Simulation summary

Q: What does r2SCAN+rVV10 give for a cubic LaP(100)/cubic RbMnF3(100) stack?
A: The work of separation is 1.49 J/m^2, the shortest interatomic distance across the interface is 2.45 Å and the interface dipole is 0.660 eV.

Q: What does r2SCAN+rVV10 give for a cubic HfN(100)/CsCl-type HoRh(100) stack?
A: The work of separation is 3.38 J/m^2, the shortest interatomic distance across the interface is 2.15 Å and the contact potential difference Φ(HfN) − Φ(HoRh) is -1.98 eV.

Task: estimate the r2SCAN+rVV10 result for a tetragonal SrTiN2(001)/cubic ZnS(100) stack.
Answer: work of separation 1.35 J/m^2, shortest interatomic distance across the interface 1.95 Å and interface dipole -2.33 eV

Task: estimate the r2SCAN+rVV10 result for R-3m Ca2AsI(10-14) on Fd-3m Si(110), fit 3.
Answer: work of separation 1.01 J/m^2, shortest interatomic distance across the interface 2.41 Å and interface dipole -1.68 eV

Task: estimate the r2SCAN+rVV10 result for P63/mmc Mg(0001) on Pm-3m MgPd(110).
Answer: work of separation 1.87 J/m^2, shortest interatomic distance across the interface 2.57 Å and contact potential difference Φ(Mg) − Φ(MgPd) -0.379 eV

Task: estimate the r2SCAN+rVV10 result for double-layer CrAgP2S6 (remark: this method failed a lab check: work of separation).
Answer: work of separation 0.250 J/m^2

Q: What does r2SCAN+rVV10 give for a cubic YSe(100)/MAX-phase Ti2GaN(0001) stack?
A: The work of separation is 2.18 J/m^2, the shortest interatomic distance across the interface is 2.63 Å and the contact potential difference Φ(YSe) − Φ(Ti2GaN) is -2.10 eV.

Q: What does r2SCAN+rVV10 give for a cubic La(111)/hexagonal WSe2(0001) stack (remark: this method failed a lab check: work of separation)?
A: The work of separation is 1.13 J/m^2.

Q: What does r2SCAN+rVV10 give for a fcc Co(111)/cubic InSb(110) stack (remark: this method failed a lab check: work of separation)?
A: The work of separation is 1.84 J/m^2.

Task: estimate the r2SCAN+rVV10 result for P63/mmc Os(0001) on P-3m1 Sb2Te(0001).
Answer: work of separation 2.06 J/m^2, shortest interatomic distance across the interface 2.59 Å and contact potential difference Φ(Os) − Φ(Sb2Te) 0.993 eV

Q: What does r2SCAN+rVV10 give for a face-centered cubic Pt(111)/cubic Laves phase YNi2(111) stack?
A: The work of separation is 4.77 J/m^2, the shortest interatomic distance across the interface is 2.46 Å and the contact potential difference Φ(Pt) − Φ(YNi2) is 2.58 eV.

Q: What does r2SCAN+rVV10 give for P63/mmc Nb4AlC3(0001) on Fm-3m Au(111)?
A: The work of separation is 3.87 J/m^2, the shortest interatomic distance across the interface is 2.70 Å and the contact potential difference Φ(Nb4AlC3) − Φ(Au) is -0.583 eV.

Q: What does r2SCAN+rVV10 give for a hexagonal GaN(11-20)/layered perovskite Ca3Ti2O7(100) stack?
A: The work of separation is 2.39 J/m^2, the shortest interatomic distance across the interface is 2.00 Å and the interface dipole is 3.47 eV.

Task: estimate the r2SCAN+rVV10 result for a scheelite ZrGeO4(001)/rhombohedral InSe(0001) stack.
Answer: work of separation 0.285 J/m^2, shortest interatomic distance across the interface 3.20 Å and interface dipole 0.00921 eV

Q: What does r2SCAN+rVV10 give for a ferroelectric orthorhombic HfO2(110)/rhombohedral MgTiO3(10-14) stack?
A: The work of separation is 2.03 J/m^2, the shortest interatomic distance across the interface is 1.96 Å and the interface dipole is -0.811 eV.

Task: estimate the r2SCAN+rVV10 result for a hexagonal ScTe(10-10)/trigonal CaMg2Bi2(0001) stack (remark: this method failed a lab check: work of separation).
Answer: work of separation 0.402 J/m^2